Calculated properties

rev-vdW-DF2 predicts that cyclo-CH(CH2CH3)CH2CH2CH2CH2 adsorbed on Ir(100) has a longest carbon-carbon bond length in the adsorbate of 1.55 angstrom and an intramolecular C–H bond length of the adsorbed species of 1.16 angstrom.
rev-vdW-DF2 gives ring adsorbate cyclo[CH2CH2CH2CH2CH2] on η2-CuAl(001) (Al/Cu-terminated, b < c < a) a longest carbon-carbon bond length in the adsorbate of 1.55 angstrom.